Calculated properties

| crystal | system | theory | remark | result |
|---|---|---|---|---|
| α-cristobalite SiO2(101) with 4.9 single silanols per nm² | band of the Si-O stretch of OH bonded to Si (one mode per cell) at the reacting site after the step O-MoCl4* + H2S → O-MoCl3(SH)* + HCl (earlier: MoCl5 binds at O-H and loses Cl as HCl), 1.6 nm² cell | rev-vdW-DF2 | the product may have lower forms | mean bond distance of the stretching bonds 1.643 Å |
| ferroelectric orthorhombic hafnium dioxide | Zr at the Hf position (Zr_Hf), charge -1, spin 1/2, about C1 symmetry, nucleus: Hf with 7 O at 2.05 to 2.23 Å, 3.39 Å from the atom with the most spin | r2SCAN on HSE06 geometries | the electron may be partly the host's own | atomic spin population (Voronoi partitioning) 0.034 electrons |